We ran a learned potential, on a structure that the potential relaxed and DFT didn't on CsTi2SbO6 in P-3, no. 147 and found that its mean atomic volume of the structure optimised with a machine-learned potential and not with DFT is 16.71 Å³ per atom, its MLIP formation energy (MLIP-relaxed structure, no DFT relaxation) is -2.613 eV/atom and its energy relative to competing phases from a machine-learning potential, on a geometry optimized with the potential but not with DFT is 65 meV/atom.
We ran DFT-r2SCAN on PdCu3 in I4/mmm, no. 139 and found that its net spin moment is 0.0 μB/atom.
When GaAs (carriers: electrons, level: amset-hse06, length: 16, thickness: 5, oxide: 1, gates: 2, supply: 0.7, off: -8) is calculated with DFT-HSE06, the n-FET subthreshold swing is 67 mV per decade, the NMOS DIBL is 45 mV/V, the longitudinal electron mobility μ_n in the channel is 5850 cm²/Vs and the polar optical phonon scattering rate of channel electrons is 3.7 per ps.
We ran DFT-r2SCAN on ordered Cd0.5Zn0.5GeP2 in I-4, no. 82 and found that its ρ is 4.38 g/cm3, its E_hull (compound itself excluded from the hull) is 12 meV/atom and its cohesive energy E_c is 3.20 eV/atom.
When CaAl2As2 in R-3m, no. 166 is calculated with HSE06+D3, the calculated bandgap energy is 0.7 eV.
When Fe2B5C7 in Amm2, no. 38 is calculated with DFT-PBEsol, the mean atomic volume is 8 Å³ per atom.
When LaBiTe in P4/nmm, no. 129 is calculated with r²SCAN+D4, the calculated bandgap energy is 0.0 eV.
When YSbO4 in I4_1/a, no. 88 is calculated with DFT-r2SCAN, the calculated bandgap energy is 3.3 eV.
We ran DFT-r2SCAN on CuBe2BS4 in Pmn2_1, no. 31 (remark: without LO-TO splitting) and found that its highest Γ-point phonon frequency is 685 cm-1.
We ran DFT-HSE06 on cinnabar HgTe in P3_121, no. 152 and found that its calculated minimum direct band gap is 1.19 eV. Experiment gives HgTe (zincblende, F-43m) a band gap of 0.0 eV (298 K, zero-gap, direct).
We ran DD-RSH-CAM on K6MgCl8 in P6_3/mmc, no. 194 and found that its calculated excess of the smallest direct bandgap over the fundamental bandgap at the DD-RSH-CAM level is 0.02 eV.
We ran DFT-r2SCAN on Cu6AlSi in Pmm2, no. 25 and found that its ρ is 7.62 g/cm3, its E_hull (compound itself excluded from the hull) is 65 meV/atom, its cohesive energy E_c is 4.03 eV/atom and its N(E_F) is 0.27 per eV per atom.
We ran r²SCAN+U on Ti3O4 in Pnma, no. 62 and found that its K_0 is 193 GPa.
When NaLiZn3Ge3P4S4 in P-4, no. 81 is calculated with DFT-HSE06, the ΔH_f is -0.6 eV/atom.
When ordered Mg0.5Cd0.5CN2 in R-3m, no. 166 is calculated with DFT-HSE06, the net spin moment is 0.0 μB/atom.
We ran DFT-r2SCAN on Sr2Ti2O5 in P4_2/mmc, no. 131 (remark: the magnetic order is undecided) and found that its maximum magnetic moment on an individual atom is 0.22 μ_B, its spontaneous magnetization is 0.04 T, its Fermi-level spin polarization magnitude is 51 % and its energetic preference for ferromagnetism over the lowest-lying alternative ordering is 0.0 meV per magnetic atom.